## CoFBr (P21/m, #11)
HISS results
largest spin moment on one atom: 2.694 μB

## NaScGeBr3Cl3 (P1, #1)
MVS results
remark: doubtful
electron effective mass: 7.12 m_e